Simulation summary

[r2SCAN] CuCr₅Se₈ (space group F-43m), -2.4% biaxial strain in the (001) plane: volume = 20.2 Å³ per atom
[PET-MAD-S 1.6+D3(BJ) (machine-learned potential)] C₆H₅IN₂ (space group P-1): shear modulus (Hill average) = 8.43 GPa, Young's modulus (Hill average) = 20.39 GPa, Poisson's ratio (Hill average) = 0.210
[rVV10] C₆H₄S₄ (space group P2₁/c), at 4.5 GPa: theoretical band gap = 0.87 eV
[r2SCAN+SOC] Ag₁₃In₃ (space group Amm2) (remark: doubtful: it includes the strain energy of another functional's geometry): formation energy = -0.03 eV per atom
[HSE06] cotunnite-type MgH₂: theoretical band gap = 2.84 eV
[LDA] Y₆As₅S (space group C2/m) (remark: doubtful: it includes the strain energy of another functional's geometry): formation energy = -1.81 eV per atom
[r2SCAN] In₃Ga₅As₈ (space group R3m), at 4 GPa: lattice constant a = 4.047 Å, lattice constant c = 79.76 Å, density = 5.691 g/cm³, mean distance to the nearest neighbour = 2.450 Å, shortest distance from Ga to its first shell of neighbours = 2.403 Å, longest distance from Ga to its first shell of neighbours = 2.456 Å
[PBEsol] V₃B₂ (space group P4/mbm), +1.6% biaxial strain in the (001) plane, other dimensions held: refractive index at 589 nm = 3.575
[MACE-MPA-0 (machine-learned potential)] TaPt₃ (space group Fm-3m): elastic constant C11 = 141.7 GPa, elastic constant C12 = 270.5 GPa, elastic constant C44 = 130.8 GPa
[PET-MAD-S 1.6 (machine-learned potential)] YScZnIn (space group P4₂/mmc): energy relative to the F-43m order = 12.59 meV/atom
[PBEsol] AgZrPO₅ (space group C2/c): formation energy = -2.37 eV per atom
[r2SCAN] In4Al3P5Bi2 (space group R3m), on the lattice of In4Ga3P5Bi2: mean distance to the nearest neighbour = 2.680 Å, mean distance from the Al site to its first shell of neighbours = 2.588 Å